Within ωB97M-V//ωB97X-D3(BJ), gaseous RuBr4 (name: ruthenium tetrabromide) (remark: not checked against measurements) is found to have an ionisation energy (vertical) of 9.30 eV, an adiabatic ionisation energy of 9.27 eV and a VEA of 3.18 eV.

Within RPBE on rescaled rev-vdW-DF2 geometries, Zn in place of one Al atom 4.3 Å below the Al/Rh-terminated RhAl(110) surface (remark: the same calculation in rev-vdW-DF2 missed its lab check on pure metals) is found to have a substitutional formation energy E_form (Zn supplied by solid zinc, Al removed to solid aluminum) of 1.09 eV.

The O interstitial in zincblende Si₀.₅Ge₀.₅ (ordered phase of the alloy, minimum-energy defect configuration at each q) was studied in DD-r2SCAN (remark: not checked against measurements), where its P_min (q = 0), lowest principal value of the elastic dipole tensor P_ij (P > 0 for expansion) equals 2.2 eV, its median of the three elastic dipole tensor eigenvalues for the defect with charge 0 (positive when the crystal tends to expand) equals 2.6 eV and its highest principal component of the elastic dipole tensor, P_max (charge state 0, positive for expansion of the host) equals 16.1 eV.

Within transition-state theory with Eckart tunneling on ωB97M-V//ωB97X-D3(BJ), the gas-phase reaction NH3 + Si(OCH3)(OSiH3)3 → Si(OH)(OSiH3)3 + CH3NH2 (second reactant: a molecular model of a methoxy group; surface modeled: silica) (remark: not checked against measurements) is found to have a base-10 logarithm of the limiting high-pressure rate constant k_∞ in cm³ molecule⁻¹ s⁻¹ at 100 °C of -54.8, a base-10 logarithm of the limiting high-pressure rate constant k_∞ in cm³ molecule⁻¹ s⁻¹ at 200 °C of -46.1, a base-10 logarithm of the limiting high-pressure rate constant k_∞ in cm³ molecule⁻¹ s⁻¹ at 300 °C of -40.5 and a base-10 logarithm of the limiting high-pressure rate constant k_∞ in cm³ molecule⁻¹ s⁻¹ at 400 °C of -36.4.

Within ωB97X-D3(BJ), the gas-phase ligand exchange NiCl2 + Si2H6 → NiHCl + SiH3SiH2Cl is found to have a change in entropy from reactants to products at 298 K and 1 bar of 31.5 J/(mol K) and a zero-point energy difference (products minus reactants) of -4.7 kJ mol⁻¹.

Al(CH3)2Cp adsorbed on Al-terminated γ-TiAl(110) was studied in rev-vdW-DF2 (remark: some starts fell apart, so it may be short-lived), where its ΔZPVE on adsorption equals 0.01 eV, its net charge of the adsorbed species by Bader analysis equals -1.01 e, its work function change upon adsorption at one adsorbate per 1.37 nm² equals -0.39 eV and its upper end of the adsorbate's harmonic vibrational spectrum equals 3135 cm-1.

A pair made of Si-site C and O-site C in α-quartz SiO₂ (P3₂21) (charge -1, spin 1/2, about C1 symmetry, nucleus: Si with 3 O at 1.63 to 1.66 Å and 1 C at 1.85 Å, 1.85 Å from the atom with the most spin) was studied in PBEsol on HSE06 geometries (remark: this charge is never the stable one), where its Voronoi spin population of the atom equals 0.032 electrons.

the reaction (MeCp)* → cyclo[C(CH2)CHCHCHCH]* + H* on Sc/Si-terminated ScSi(010) (axes c < a < b) was studied in optB88-vdW//rev-vdW-DF2 (remark: not checked against measurements), where its ΔE_r (each adsorbed species calculated separately) equals -0.01 eV.

Within r2SCAN, monoclinic (P21/c) HfO2 with Nb on 12.5% of the cation sites and N on 6.25% of the anion sites (stress-free, one quasi-random Hf28Nb4O60N4 cell) (remark: not checked against measurements) is found to have a ΔE relative to the polar Pca2_1 phase of -72.4 meV per formula unit.

MoCl5 adsorbed on a full inhibitor layer of (dimethylamino)trimethylsilane (bound by SiMe3(NMe2) → SiC5H14N* + ½ H2; 1.9 per nm²), less one molecule per cell, on bare Ru(0001) (1.57 nm² cell) was studied in r2SCAN+rVV10, where its d(Cl_ads–Ru_surf), shortest equals 2.42 angstrom, its d(Mo_ads–Ru_surf), shortest equals 2.43 angstrom, its height of the precursor Mo atom above the topmost heavy atom of the undisturbed layer equals -2.4 angstrom and its net Bader charge on the adsorbed molecule equals -1.32 e.

Within LDA on r2SCAN geometries, the (110) APB in ZnTe (F-43m) (with an in-plane translation away from the ideal structure) (remark: not checked against measurements) is found to have a planar fault energy of 1121 mJ/m².

Within scalar-relativistic r2SCAN, a pair of neutral N and Kr atoms in vacuum (lowest state found, E_int/V_nn, with V_nn the nuclear repulsion energy) (remark: not checked against measurements) is found to have a φ(r = 0.9 Å) of 0.0185, a φ(r = 1 Å) of 0.0125, a φ(r = 1.1 Å) of 0.00838, a φ(r = 1.2 Å) of 0.00568, a φ(r = 1.3 Å) of 0.00393 and a φ(r = 1.4 Å) of 0.00282.

Within LC-ωPBE-D3(BJ)/SMD//B3LYP-D4, the aqueous cleavage of the Si-Si bond of Si(SiH3)2(OH)-SiH3 (a cluster model of silicon) by water (4 further explicit waters, in pure water, an alternative to the lowest path found, associative path) (remark: this method missed its lab check) is found to have a ΔG‡ at 25 °C (maximum rise in G from the reactants or any prior minimum) of 117.8 kJ mol⁻¹.

the gas-phase electron–HCO collision process yielding the CO⁺ fragment ion, a neutral H atom and 2 free electrons was studied in r2SCAN-D4//ωB97X-D3(BJ) (remark: not checked against measurements), where its thermochemical reaction threshold ΔE(0 K) equals 14.78 eV.

Within RPBE on rescaled rev-vdW-DF2 geometries, a single Nb-for-Al substitution 2.5 Å under the mixed Al–Sc termination of Al₃Sc(111) (remark: the same calculation in rev-vdW-DF2 missed its lab check on pure metals) is found to have a substitutional formation energy E_form (Nb supplied by solid niobium, Al removed to solid aluminum) of 0.96 eV and an energy of segregation from the corresponding site 4.9 Å deep to this site (negative if favorable) of -0.12 eV.

Within RPBE on rescaled r2SCAN geometries, a suspended (111)-oriented film, 0.24 nm in thickness, of Ag (Fm-3m) (1-atom-thick layer) (remark: not checked against measurements) is found to have an excess energy with respect to bulk at 0 K of 0.393 eV atom⁻¹ and an excess energy normalized by the nominal surface area at 0 K of 0.41 J/m².

Within r2SCAN + T-matrix, Si-site Cu in 4H-SiC (polytype 4H, site Si(h), charge state 0, 3 unpaired e⁻) (remark: not checked against measurements; leaves out scattering by the defect's spin or reorientation) is found to have a frequency of resonant phonon scattering of 5.2 THz.

Within rev-vdW-DF2, an ordered monolayer of the sulfonic acid C12H26O3S (R-SO3H → RSO3* + H*, R = dodecyl, H* on a surface anion) on adsorbate-free Cu₂O(111) (Γ = 3.23 molecules nm⁻², 1/cell) (remark: this kind of calculation missed its lab check; such changes were mostly too negative; a non-stoichiometric surface may be more stable; includes a rearrangement of the surface) is found to have a change in work function after coating, taken as the vacuum-level step with band bending neglected of -0.98 eV.

an O vacancy near the interface of amorphous Al2O3 on amorphous InGaZnO4 (1.6 Å into the amorphous InGaZnO4 from interface 2, total charge +2, reaction: H in the O vacancy + H on a nearby anion → the vacancy + H2) was studied in HSE06 (remark: one path at one site in one model; the reactants have a lower arrangement; the products have a lower arrangement; not checked against measurements), where its energy difference between final and initial states, E_f − E_i equals 1.04 eV.

Within r2SCAN with semicore states, an O atom (bonded to 1 In, 1 Ga and 2 Zn at 1.85 to 2.53 Å) in a-InGaZnO₄ (melt-quench model no. 8, without defects) (remark: such values missed their lab check; a learned potential made the glass) is found to have a ¹⁷O quadrupole coupling constant (C_Q) of -2.85 MHz.

gaseous IrF6 was studied in ωB97M(2)//PBE0-D3(BJ), where its energy of the broken-symmetry doublet relative to the quartet equals 48.1 kJ mol⁻¹.

the reaction Mo((CH3)3CN)2* → Mo((CH3)3CN)* + (CH3)3CN* on Si-terminated hexagonal MoSi2(10-11) was studied in RPBE//rev-vdW-DF2 (remark: this method puts whole depositions too far uphill), where its ΔE_r (each adsorbed species calculated separately) equals -0.45 eV.

An O atom (bonded to 1 In and 2 Ga at 1.83 to 2.14 Å) (the 2nd highest in coupling of 3 such) in amorphous In-Ga-Zn oxide (In:Ga:Zn = 1:4:1) (defect-free, quenched sample 2) was studied in HSE06 on r2SCAN geometries (remark: such values missed their lab check; a learned potential made the glass), where its ¹⁷O quadrupole coupling constant (C_Q) equals 6.43 MHz.

In on Si's site next to a vacancy of Si in diamond cubic Si (Fd-3m) (charge -2, spin 1/2, about C2h symmetry, nucleus: Si with 4 Si at 2.36 to 2.38 Å, 3.94 Å from the atom with the most spin, mean of 4 alike) was studied in r2SCAN on HSE06 geometries (remark: the isotropic part lacks core polarization), where its ²⁹Si isotropic hyperfine coupling constant equals -10.9 MHz and its b(²⁹Si) (A∥ = a + 2b) equals -1.42 MHz.

CF₂C(O)CC(CF₃)O on Ir(211) was studied in r2SCAN+rVV10//rev-vdW-DF2 (remark: the same calculation in rev-vdW-DF2 missed its lab check), where its ΔE_form (ref. H₂O(g), CH₄(g), HF(g), H₂(g)) equals 8.77 eV.

an unsupported (111) nanosheet comprising 2 cationic layers of m-HfO₂ (P21/c) (H₂O coverage of 4 per 49 Å² on each side) was studied in r2SCAN+rVV10 (remark: not checked against measurements), where its mean metal–ligand bond distance ⟨d⟩ in metal layer 1 numbered from the surface and averaged over the two faces equals 2.126 angstrom.

A Ga atom (bonded to 5 O; 3.01 Å from the defect) at interstitial H (charge +1; as a hydroxyl; nearest metals In at 2.5 Å, Ga at 2.5 Å, In at 2.6 Å, Ga at 3.0 Å and Ga at 3.0 Å) in amorphous 1:2:1 indium-gallium-zinc oxide was studied in HSE06 on r2SCAN geometries (remark: such values missed their lab check; a learned potential made the glass; includes a lasting rearrangement of the glass), where its ⁷¹Ga quadrupole coupling constant (C_Q) equals 9.7 MHz.

Within rev-vdW-DF2, star-C4 adsorbed on Si-terminated IrSi(011) (axes b < a < c) (star-C4: three bare carbon atoms around a fourth) (remark: this method missed its lab check) is found to have a formation energy relative to CH₄(g) and H₂(g) of 8.77 eV.

Within rev-vdW-DF2, dissociation of adsorbed SiF₂I₂ into adsorbed SiF₂I and an adsorbed I atom on Ni-terminated δ-Ni₂Si(100) (axes b < a < c) (remark: this method missed its lab check) is found to have a barrier height from the adsorbed reactant to the transition state of 0.26 eV and an apparent activation energy relative to the gas-phase reactant of -1.19 eV.

Within HSE06//r2SCAN+rVV10, the reaction H2O(g) → O(surface) + H2(g) on diamond (100) surface, initially bare with (2×1) symmetric dimers, with 23.7 × 10¹⁴ O atoms/cm² adsorbed (surface unit cell of 1.01 nm²) (remark: r2SCAN+rVV10 missed its lab check on metals; a rebuilt layer, which a real surface needn't reach; r2SCAN+rVV10's magnetism here may be an artefact) is found to have a mean ΔE_rxn from zero up to this coverage of 0.17 eV.

interstitial H in amorphous Ga-Zn oxide (Ga:Zn = 5:1) (charge -1, as a hydroxyl whose O is bonded to Ga at 1.99 Å, Zn at 2.09 Å, with the next O 1.92 Å from H) was studied in r2SCAN (remark: a learned potential made the glass; this method's wavenumbers just missed their lab check), where its harmonic O-H stretching frequency equals 3549 cm-1, its O–H bond distance equals 0.974 angstrom and its H Bader charge equals 0.59 e.

orthorhombic antipolar ZrO₂ (space group No. 61, Pbca) containing cerium on 6.25% of its cation sites (ε_xx = ε_yy = 0% referred to the polar phase's (001) plane, this phase's own lowest-energy orientation, one SQS realization, Zr₃₀Ce₂O₆₄) was studied in r2SCAN+rVV10 (remark: not checked against measurements), where its relative energy (polar Pca2_1 film = 0) equals -8.8 meV per formula unit.